Calculated properties

SnPtY in Pnma was studied in r2SCAN, where its real part of the dielectric function at 633 nm equals 0.89 and its imaginary part of the dielectric constant at a wavelength of 633 nm equals 13.

Within r2SCAN, Hf6CoAs2 in P-62m is found to have a real part of the dielectric function at 633 nm of -1.0 and an imaginary part of the dielectric constant at a wavelength of 633 nm of 23.

Within r2SCAN, ZnAu3Pd4 in I4/mmm is found to have a real part of the dielectric function at 633 nm of -8.6 and an imaginary part of the dielectric constant at a wavelength of 633 nm of 18.

Zn2AuCu2PtTi2 in P-4m2 was studied in r2SCAN, where its real part of the dielectric function at 633 nm equals 0.61 and its imaginary part of the dielectric constant at a wavelength of 633 nm equals 18.

Nb3SiS6 in P6322 was studied in r2SCAN, where its real part of the dielectric function at 633 nm equals 19 and its imaginary part of the dielectric constant at a wavelength of 633 nm equals 12.

Within r2SCAN, Pd5YLaGe2 in P4/mmm is found to have a real part of the dielectric function at 633 nm of -2.8 and an imaginary part of the dielectric constant at a wavelength of 633 nm of 27.

Ga2InMgBa in I-4m2 was studied in r2SCAN, where its real part of the dielectric function at 633 nm equals 2.3 and its imaginary part of the dielectric constant at a wavelength of 633 nm equals 21.

Ga2Au2Ca in P4/nmm was studied in r2SCAN, where its real part of the dielectric function at 633 nm equals -14 and its imaginary part of the dielectric constant at a wavelength of 633 nm equals 19.

Within r2SCAN, CaAl6 in P4/nbm is found to have a real part of the dielectric function at 633 nm of -3.3 and an imaginary part of the dielectric constant at a wavelength of 633 nm of 34.

Within r2SCAN, NiZr2P2 in P63/mmc is found to have a real part of the dielectric function at 633 nm of 6.8 and an imaginary part of the dielectric constant at a wavelength of 633 nm of 22.

Within r2SCAN, BiSn3In12 in P4/mmm is found to have a real part of the dielectric function at 633 nm of -37 and an imaginary part of the dielectric constant at a wavelength of 633 nm of 25.

Within r2SCAN, Ti3IrO in Cmcm is found to have a real part of the dielectric function at 633 nm of 1.7 and an imaginary part of the dielectric constant at a wavelength of 633 nm of 22.

TiTe2 in R-3m was studied in r2SCAN+rVV10, where its real part of the dielectric function at 633 nm equals 4.8 and its imaginary part of the dielectric constant at a wavelength of 633 nm equals 4.9.

Sc5Hf3N8 in R-3m was studied in r2SCAN, where its real part of the dielectric function at 633 nm equals -2.5 and its imaginary part of the dielectric constant at a wavelength of 633 nm equals 0.59.

GaIn4Hf2 in P4/mbm was studied in r2SCAN, where its real part of the dielectric function at 633 nm equals 1.8 and its imaginary part of the dielectric constant at a wavelength of 633 nm equals 21.

Ga2Au2ZrSc in P-6m2 was studied in r2SCAN, where its real part of the dielectric function at 633 nm equals 4.4 and its imaginary part of the dielectric constant at a wavelength of 633 nm equals 25.